{"compound": "an As dangling bond (backed by one As, one Ga and one In) with O in place of the As near the interface of Al2O3 on As-terminated In0.5Ga0.5As(001)", "system": "0.9 Å into the In0.5Ga0.5As from interface 1, the upper As-terminated (001) face of In0.5Ga0.5As against Al2O3", "method": "TASK", "remark": "one site in one model; one charge is only metastable; the same calculation in HSE06 missed its lab check", "defect transition level (+1/0) above EV of In0.5Ga0.5As [eV]": -0.26}
{"compound": "gaseous Zr(SH)3", "system": "name: tris(sulfanyl)zirconium", "method": "binary-encounter-Bethe (BEB) theory on Hartree-Fock orbitals with an ωB97M-V threshold", "remark": "not checked against measurements; Hartree-Fock's electronic state may differ from DFT's", "k_ion (Maxwellian electrons, kBT = 2 eV) [m³/s]": 8.1e-16, "k_ion (Maxwellian electrons, kBT = 3 eV) [m³/s]": 5.4e-15, "k_ion (Maxwellian electrons, kBT = 5 eV) [m³/s]": 3e-14, "k_ion (Maxwellian electrons, kBT = 10 eV) [m³/s]": 1.4e-13}
{"compound": "O-deficient orthorhombic Pca2_1 Hf0.5Zr0.5O2 with uncompensated vacancies on 1.56% of the O sites", "system": "(111)-oriented film at -2% biaxial strain, single Hf16Zr16O63 special quasirandom structure", "method": "DFT-LDA", "remark": "not checked against measurements", "unit-cell dimension a [angstrom]": 5.151, "lattice constant b [angstrom]": 4.965, "cell length c [angstrom]": 4.971}
{"compound": "bare Cu(111) vs. methylated amorphous SiO2 standing in for SiOCH, σ(Si-CH3) = 2.8 nm⁻², σ(OH) = 1.4 nm⁻²", "system": "initial uptake of (2,4-dimethylpentadienyl)(ethylcyclopentadienyl)ruthenium after the inhibitor bis(dimethylamino)dimethylsilane (100 Pa; a layer with a one-molecule gap in each cell wherever it stays, which leaves SiOCH with none), gas-phase precursor at a pressure of 10 Pa", "method": "transition-state theory on optB88-vdW//r²SCAN+rVV10 (no better than guessing on published processes)", "remark": "r2SCAN+rVV10 missed its lab check on sticking probabilities; first steps on ideal surfaces, not a film's selectivity; one patch of a glass that a learned potential made; the limits are for a further step that takes 1 s or no time; the slab may have a lower form; this approach missed its lab check on selectivity; uptake on Cu(111) may be too high; uptake on SiOCH may be too low", "lower bound on log10 of the ratio of uptake rates, Cu(111) to SiOCH, at 150 °C": 1.7, "upper limit of the log10 uptake-rate ratio Cu(111)/SiOCH at 150 °C": 3.2}
{"compound": "gas-phase dissociation ZrCpMe → ZrCp + CH3", "method": "CCSD(T)//ωB97X-D3(BJ)", "remark": "not checked against measurements; a ground state's spin is unsure", "bond strength (BDE, 0 K) [eV]": 3.15}
{"compound": "*MoO(HCl)(NH)Cl3 → *MoO(NH)Cl3 + *HCl on β-Mo2N(001) (Mo/N-terminated)", "method": "harmonic transition-state theory on r²SCAN+rVV10//rev-vdW-DF2", "remark": "the same calculation in rev-vdW-DF2 missed its lab check on barriers; may include the slab's own magnetism; no saddle, as the path falls straight to the products", "log10(kf/s⁻¹) at 200 °C": 10.9, "log10(kf/s⁻¹) at 300 °C": 11.3, "log10(kf/s⁻¹) at 400 °C": 11.5}
{"compound": "atomic Cl adsorbed on bare Ir(111)", "system": "coverage 0.98 per nm²", "method": "RPBE", "shortest Cl-Ir bond length between adsorbate and surface [angstrom]": 2.53}
{"compound": "gaseous SnHF2", "system": "name: difluorohydridotin", "method": "ωB97M-V without VV10//ωB97X-D3(BJ)", "permanent electric dipole moment [D]": 3.48}
{"compound": "amorphous mixed oxide of indium, gallium and zinc in the atomic proportions 3:1:2", "system": "O atom (bonded to 1 In, 1 Ga and 2 Zn at 1.85 to 2.25 Å), quenched sample no. 3, free of defects", "method": "r2SCAN meta-GGA", "remark": "such values missed their lab check; a learned potential made the glass", "¹⁷O NMR quadrupolar coupling parameter C_Q [MHz]": -2.77, "quadrupolar asymmetry parameter ηQ": 0.46}
{"compound": "pristine (100) surface of TiN", "system": "reaction InCp → In* + C5H5* (InCp = (cyclopentadienyl)indium), 1.16 nm² surface unit cell", "method": "optB88-vdW//r²SCAN+rVV10", "remark": "r2SCAN+rVV10 missed its lab check on barriers; a lower path may exist", "transition-state energy relative to the separated reactants [eV]": -0.38}
{"compound": "bare Si(001) slab with the (2×1) reconstruction", "system": "band of the symmetric Si-H stretch of SiH2 bonded to two Ge (one mode per cell) at the reacting site after the step SiH2(g) → SiH2* (at the two atoms of one dimer (bare Ge and bare Ge)), 2.4 nm² supercell", "method": "r²SCAN+rVV10", "remark": "the product may have lower forms", "mean bond distance of the stretching bonds [angstrom]": 1.481, "Cartesian interatomic force constant along the bond [eV/Å²]": 17.2}
{"compound": "Te-doped 4H-SiC (P6₃mc, 1.0×10²¹ cm⁻³, 2.08% of C sites substituted)", "system": "periodic array of neutral dopants, site beside 4 Si (hexagonal), at the undoped r2SCAN lattice, site symmetry m, no spin-orbit coupling", "method": "HSE06 on r²SCAN geometries", "remark": "not checked against measurements", "computed band gap of the pristine host [eV]": 3.136}
{"compound": "gas-phase reaction BH2(OMe) → BH3 + HCHO", "method": "PBE0-D3(BJ)", "remark": "not checked against measurements", "298 K reaction enthalpy [kJ mol⁻¹]": 252.4, "molar reaction entropy Δ_rS_m at 298 K and 1 bar [J/(mol K)]": 139}
{"compound": "bare rutile TiO2(110)", "system": "ordered monolayer of the thiol C18H38S (R-SH → RS* + H*, R = octadecyl, H* on a surface anion), 5.23 molecules per nm², 2 per cell", "method": "rev-vdW-DF2", "remark": "not checked against measurements; sensitive to the slab's thickness; not every molecule is bonded to the surface; protons moved, so the layer isn't quite the equation's product", "per-molecule reaction energy ΔEr (from the uncoated surface and gaseous reactant, ΔEr < 0 favorable) [eV]": -2.08, "area-normalized reaction energy with respect to the uncoated substrate and the vapor (negative values favorable) [eV/nm²]": -10.9}
{"compound": "orthorhombic Pca2₁ ZrO2", "system": "(001) film, biaxial strain ε = -2%, uniform switching, oxygen passing through the cation planes via the Pbcm structure", "method": "r²SCAN+rVV10", "remark": "not checked against measurements", "switching barrier Eb [meV per formula unit]": 123.2, "Psp (half the switching charge along c) [μC cm⁻²]": 64.4}
{"compound": "gas-phase reaction NbI2 → NbI + I", "method": "CCSD(T)//PBE0-D3(BJ)", "remark": "not checked against measurements", "enthalpy of bond dissociation at 298 K [kJ mol⁻¹]": 356.8}
{"compound": "aqueous cleavage of the Si-Si bond of SiH-Si under the dimer of a nine-atom cage cut from Si(100) and capped with H (a cluster model of silicon) by F⁻", "system": "reactants plus 3 explicit H2O, etchant conc. 1 M, direct non-adduct route", "method": "LC-ωPBE-D3(BJ)/SMD//B3LYP-D4", "remark": "this method missed its lab check", "ΔGRC relative to isolated reactants (T = 25 °C) [kJ mol⁻¹]": 31.6, "Gibbs free energy of the first transition state (Si-F bond formation and Si-Si bond cleavage) relative to the separated reactants at 25 °C [kJ mol⁻¹]": 126.6, "ΔG(INT) relative to isolated reactants (bond cleaved, new group on central atom, T = 25 °C) [kJ mol⁻¹]": 108.7, "relative free energy of the second transition structure (H transfer) at 25 °C, with the sum of the isolated reactants set to zero [kJ mol⁻¹]": 138.9, "ΔG of the product complex vs. separated reactants (25 °C) [kJ mol⁻¹]": 4.8}
{"compound": "gaseous SiF(OMe)", "system": "name: fluoro(methoxo)silicon", "method": "CCSD(T)//ωB97X-D3(BJ)", "remark": "not checked against measurements; the ion is at best metastable", "EA_adiab [eV]": -0.06, "vertical detachment energy (VDE) of the anion [eV]": 0.31}
{"compound": "OH-terminated amorphous HfO2 (6.7 OH nm⁻²)", "system": "reaction O-H* + AsH3 → O-AsH2* + H2, 1.19 nm² surface unit cell", "method": "ωB97M-V//r²SCAN+rVV10", "remark": "not checked against measurements; one patch of a glass that a learned potential made", "reaction energy before product desorption, relative to the separated reactants [eV]": 0.34, "energy of the separated products relative to the separated reactants [eV]": 0.46, "desorption energy E_des of the gas-phase product [eV]": 0.12}
{"compound": "gaseous GaMe2(NEtMe)", "system": "name: (ethylmethylamido)dimethylgallium", "method": "ωB97M-V without VV10//ωB97X-D3(BJ)", "remark": "not checked against measurements", "orientationally averaged static electronic polarizability [Å3]": 15.3}
{"compound": "SiHN(CH3)2* → SiN(CH3)2* + H* step on the Si-terminated RhSi(011) slab (MnP prototype, axes b < a < c)", "method": "rev-vdW-DF2", "remark": "this method missed its lab check", "reaction barrier measured from the adsorbed reactant [eV]": 0.75}
{"compound": "Cu", "space_group": "Fm-3m", "system": "Na on Cu's site", "method": "r2SCAN meta-GGA", "Na Bader charge [e]": 0.74, "atomic magnetic moment of sodium [Bohr magnetons]": 0.0, "defect relaxation volume [Å3]": 7.3, "d_min(Na-Cu) [angstrom]": 2.61}
{"compound": "Re monomer on W(211)", "method": "GGA-PBEsol", "nearest-neighbor W distance at the lowest-energy site [angstrom]": 2.38, "vertical adatom height in the most favourable adsorption site, referenced to the clean surface's outermost atom [angstrom]": 1.06, "Bader charge at the preferred adsorption site [e]": -0.58, "Hirshfeld spin moment (absolute value) of the adsorbed atom at its global-minimum adsorption site [Bohr magnetons]": 0.00}
{"compound": "dried a-SiO2 with strained, exposed Si atoms and 1.4 free OH groups per nm²", "system": "C atom (in C2H5; bonded to 3 H and C) of reacted GaEt3 (split into C4H10Ga (on O) and C2H5 (on Si)), adsorbed at an areal density of 0.69/nm²", "method": "HSE06 ΔSCF on r²SCAN+rVV10 geometries", "remark": "not checked against measurements; one small patch, and a learned potential made the glass; the surface is metastable, as it has a lower form; other products may be lower", "C 1s CLS (zero at C attached to 3 H and C in gas-phase Et3Ga) [eV]": 0.57}
{"compound": "TaF2(OH)⁺ → TaF(OH)⁺ + F (gas phase)", "method": "ωB97M-V//ωB97X-D3(BJ)", "remark": "not checked against measurements", "fragmentation energy at 0 K [eV]": 6.46}
{"compound": "amorphous mixed oxide of indium, gallium and zinc in the atomic proportions 1:2:1", "system": "Ga atom (bonded to 5 O; 3.52 Å from the defect) at interstitial H (charge +1; as a hydroxyl; nearest metals Ga at 2.5 Å, Ga at 2.5 Å, In at 2.6 Å, Ga at 2.9 Å and Ga at 3.3 Å)", "method": "HSE06 on r²SCAN geometries", "remark": "such values missed their lab check; a learned potential made the glass; the sign means little, as η is near 1", "C_Q(⁷¹Ga) [MHz]": -10.3}
{"compound": "Sb-doped m-ZrO2 (P21/c), 12.5 cat% Sb, with 3.12% compensating O vacancies", "system": "stress-free, Zr28Sb4O62 SQS supercell, one configuration", "method": "r2SCAN meta-GGA", "remark": "not checked against measurements", "computed bandgap (counting any defect levels) [eV]": 2.36}
{"compound": "amorphous InGaZnO4 (cooled at 270 K/ps)", "system": "In atom (bonded to 6 O at 2.07 to 2.42 Å), defect-free, quenched sample 7", "method": "HSE06 on r²SCAN geometries", "remark": "such values missed their lab check, which had only other elements; a learned potential made the glass", "¹¹⁵In quadrupolar coupling constant C_Q [MHz]": -274}
{"compound": "beta-MoB", "space_group": "Cmcm", "method": "HSE06 hybrid DFT", "remark": "not checked against measurements", "Sharvin conductance per unit area through the (111) plane [×10¹⁵ S/m²]": 1.02, "⟨G/A⟩ in the ballistic limit, averaged over all plane normals [×10¹⁵ S/m²]": 1.00}
{"compound": "SiC (carborundum)", "space_group": "#216", "system": "N on Si's site at the intrinsic stacking fault on (111), net charge +1, measured from its energy in the bulk on whichever side of the polar fault is lower in energy", "method": "PBEsol on rescaled r²SCAN geometries (VASP)", "remark": "not checked against measurements; uncertain by about 0.01 eV from the potential step across the fault", "site energy at 0.3 Å from the fault center toward the cation face (hexagonal stacking) [eV]": 0.135, "relative defect energy ΔE at a hexagonal (h) site 2.2 Å from the fault mid-plane towards the anion-polar face [eV]": 0.280, "site energy at 2.8 Å from the fault center toward the cation face (cubic stacking) [eV]": -0.004}
{"compound": "second transition state in the aqueous cleavage of the Si-O bond of Si(OCH3)2(CH2OC(O)(C(CH3)(=CH2)))-OCH3 by OH⁻", "system": "3 further explicit waters, etchant at 1 mol/L, associative path; at this point: Si-O breaks and 2 H transfers", "method": "ωB97M-V/SMD//B3LYP-D4", "Wiberg bond index of the Si–O bond to the leaving group": 0.15, "partial charge on the central Si from IAO population analysis [e]": 1.76, "IAO charge on the leaving O [e]": -0.71}
{"compound": "GaAs (gallium monoarsenide)", "space_group": "#216", "system": "ordered alloy with Mg on 1 of 8 Ga sites, neutral Ga7MgAs8 supercell, space group F-43m, uniaxial tension along [111], all other stress components relaxed", "method": "r2SCAN meta-GGA", "transverse strain perpendicular to the loading direction and to [1-10] at 14.4% tensile strain [%]": -2.3, "transverse strain perpendicular to the loading direction and to [1-10] at 15% tensile strain [%]": -2.3, "transverse strain perpendicular to the loading direction and to [1-10] at 15.6% tensile strain [%]": -2.4, "transverse strain perpendicular to the loading direction and to [1-10] at 16.2% tensile strain [%]": -2.4, "transverse strain perpendicular to the loading direction and to [1-10] at 17.5% tensile strain [%]": -2.4}